First-principles data

| Formula | Method | Remark | Result |
|---|---|---|---|
| one K atom on suspended single-layer 1H-MoSe₂ with one O substituting for Se on the upper side | RPBE on r2SCAN+rVV10 geometries | not checked against measurements | ΔE‡ for downward passage through the sheet, relative to the landing site on the upper face 7.78 eV; energy barrier for penetration through the sheet from below, measured from the landing site 7.31 eV |
| free-standing monolayer 1H-MoS₂ with three empty S columns encircling one ring and one adsorbed Au atom | r2SCAN+rVV10 | not checked against measurements; leaving the opening costs more | ΔE‡ for passage through the sheet, relative to the landing site 1.50 eV |
| W adatom on free-standing N-doped monovacancy graphene, with the 3 atoms around the C vacancy replaced by N | rev-vdW-DF2 on r2SCAN+rVV10 geometries | not checked against measurements; a trap on the path costs more to leave; leaving the opening costs more | ΔE‡ for passage through the sheet, relative to the landing site 2.22 eV |
| one Sr atom on free-standing monolayer h-BN with a 21.8° tilt boundary of pentagons and heptagons, with B-B bonds | HSE06+rVV10 on r2SCAN+rVV10 geometries | not checked against measurements; assumes that the spin changes freely | ΔE‡ for downward passage through the sheet, relative to the landing site on the upper face 6.90 eV; energy barrier for penetration through the sheet from below, measured from the landing site 6.90 eV |